Calculated properties

Formula  System  Method  Distance from central Se to ligand I [Å]  I-Se-I bond angle [°]
gaseous SeI2⁻  doublet, anion of: selenium diiodide  ωB97X-D3(BJ)  2.681  143